Computed values

With r²SCAN, we obtain for Sn2Nb3Ta3 (No. 25) a reflectance at a wavelength of 450 nm of 52 %, a reflectance at a wavelength of 550 nm of 55 %, a reflectance at a wavelength of 633 nm of 56 % and a reflectance at a wavelength of 650 nm of 56 %.
With r²SCAN, we obtain for Y6GeAs5 (C2/m) an avg. Im ε_inter for λ from 800 to 2500 nm of 15.
With r2SCAN+rVV10, we obtain for PtRbCsSe2 (No. 44) a conduction-band density-of-states effective mass of 2.7 m₀, an effective density of states in the conduction band at 300 K of 1.1e+20 per cm³, a splitting between the lowest and second-lowest conduction bands of 1.75 eV, a hole effective mass of 1.2 m₀, a density of states effective mass of holes of 1.3 m₀ and a VB effective density of states at 300 K of 3.7e+19 per cm³.
Calculations on AuCsSe (No. 63) with r2SCAN+rVV10 yield a convex hull distance ΔE_hull of 0.0 meV atom⁻¹, an atomisation energy per atom of 3.29 eV/atom, a mass density of 6.49 g/cm³ and a formation energy with SOC of -0.842 eV/atom.